* clean TiN(100) surface after addition of 8.4 H/nm², recoil ejection of NH3 from the surface, kick along the outward normal to the group NH3 as a whole, which has 1 N-Ti bond to the surface and whose N lies 0.65 Å below the highest atom, 0.71 nm² cell at 0 K, one trajectory after a recoil of 1.492 eV: r2SCAN molecular dynamics (remark: may be off, as the trajectory didn't conserve energy well) sphere-integrated magnetic moment on the NH3 fragment after 13.3 fs 0.00 μ_B, sphere-integrated magnetic moment on the NH3 fragment after 29.8 fs 0.00 μ_B, sphere-integrated magnetic moment on the NH3 fragment after 52.3 fs 0.00 μ_B, sphere-integrated magnetic moment on the NH3 fragment after 79.3 fs 0.00 μ_B, sphere-integrated magnetic moment on the NH3 fragment after 112.3 fs 0.00 μ_B